{"formula": "lacroixite (NaAlPO₄F)", "case": "600 K", "xc": "r2SCAN", "third- to second-order force ratio F3/F2 in percent at classical thermal displacements": 18, "percentage contribution of four-phonon processes to the scattering of heat-carrying phonons": 22, "coherence contribution to lattice thermal conductivity in percent": 28}
{"formula": "La₂SiO₄Se", "sg": "Pbcm, no. 57", "case": "600 K", "xc": "r2SCAN", "third- to second-order force ratio F3/F2 in percent at classical thermal displacements": 21, "percentage contribution of four-phonon processes to the scattering of heat-carrying phonons": 12, "coherence contribution to lattice thermal conductivity in percent": 28}
{"formula": "ZnGeTeO₆", "sg": "P312, no. 149", "case": "600 K", "xc": "r2SCAN", "third- to second-order force ratio F3/F2 in percent at classical thermal displacements": 17, "percentage contribution of four-phonon processes to the scattering of heat-carrying phonons": 21, "coherence contribution to lattice thermal conductivity in percent": 12}
{"formula": "AlB2-type ZrB₂", "sg": "P6/mmm, no. 191", "case": "300 K", "xc": "r2SCAN", "third- to second-order force ratio F3/F2 in percent at classical thermal displacements": 11, "percentage contribution of four-phonon processes to the scattering of heat-carrying phonons": 1, "coherence contribution to lattice thermal conductivity in percent": 0.00}
{"formula": "Nd₂O₂S", "sg": "P3̄m1, no. 164", "case": "300 K", "xc": "r2SCAN", "third- to second-order force ratio F3/F2 in percent at classical thermal displacements": 15, "percentage contribution of four-phonon processes to the scattering of heat-carrying phonons": 4, "coherence contribution to lattice thermal conductivity in percent": 1}
{"formula": "Fe₂Zr₃Sc₂", "sg": "C2/m, no. 12", "case": "300 K", "xc": "r2SCAN", "third- to second-order force ratio F3/F2 in percent at classical thermal displacements": 15, "percentage contribution of four-phonon processes to the scattering of heat-carrying phonons": 3, "coherence contribution to lattice thermal conductivity in percent": 3}
{"formula": "Mg2NiF6", "sg": "P42/mnm", "case": "at 300 K", "xc": "r²SCAN+U", "third- to second-order force ratio F3/F2 in percent at classical thermal displacements": 20, "percentage contribution of four-phonon processes to the scattering of heat-carrying phonons": 7, "coherence contribution to lattice thermal conductivity in percent": 5}
{"formula": "γ-TaON", "case": "300 K", "xc": "r2SCAN", "third- to second-order force ratio F3/F2 in percent at classical thermal displacements": 13, "percentage contribution of four-phonon processes to the scattering of heat-carrying phonons": 6, "coherence contribution to lattice thermal conductivity in percent": 4}
{"formula": "Cs2ZrO3", "sg": "Cmcm", "case": "at 300 K", "xc": "r2SCAN", "third- to second-order force ratio F3/F2 in percent at classical thermal displacements": 18, "percentage contribution of four-phonon processes to the scattering of heat-carrying phonons": 24, "coherence contribution to lattice thermal conductivity in percent": 13}
{"formula": "monoclinic GaTe", "sg": "C2/m, no. 12", "case": "600 K", "xc": "r²SCAN+rVV10", "third- to second-order force ratio F3/F2 in percent at classical thermal displacements": 26, "percentage contribution of four-phonon processes to the scattering of heat-carrying phonons": 15, "coherence contribution to lattice thermal conductivity in percent": 3}
{"formula": "BiPt3O8", "sg": "P63mc", "case": "at 600 K", "xc": "r2SCAN", "third- to second-order force ratio F3/F2 in percent at classical thermal displacements": 17, "percentage contribution of four-phonon processes to the scattering of heat-carrying phonons": 6, "coherence contribution to lattice thermal conductivity in percent": 7}
{"formula": "Lu₂BaS₄", "sg": "Pnma, no. 62", "case": "300 K", "xc": "r2SCAN", "third- to second-order force ratio F3/F2 in percent at classical thermal displacements": 17, "percentage contribution of four-phonon processes to the scattering of heat-carrying phonons": 4, "coherence contribution to lattice thermal conductivity in percent": 5}